[HSE06 hybrid DFT] Pb3SeTe2 in P-3m1: calculated minimum direct band gap = 1.056 eV
[TASK] Sn4ZnS2Se3 in Imm2, on the lattice of Cd4ZnS2Se3: calculated minimum direct band gap = 0.718 eV
[HSE06 hybrid DFT] delafossite silver aluminate in R-3m: calculated minimum direct band gap = 4.200 eV
[HSE06 hybrid DFT] cesium silver bismuth chloride double perovskite: calculated minimum direct band gap = 3.909 eV
[Hartree-Fock] AuScSr2O6 in Fm-3m: calculated minimum direct band gap = 11.87 eV
[evGW@r2SCAN] InBa2O3Br in P4/nmm, -1% equibiaxial strain in (001): calculated minimum direct band gap = 4.437 eV
[HISS+SOC] BiYK2S4 in P2/m, uniaxial strain ∥ [100]: +2.25%, transverse dimensions constant: calculated minimum direct band gap = 2.596 eV, energy relative to the unstrained structure = 3.891 meV/atom, longitudinal stress in uniaxial tension (+) or compression (−) = 2.067 GPa
[HSE06 hybrid DFT] AlBN2 in Pm: calculated minimum direct band gap = 4.473 eV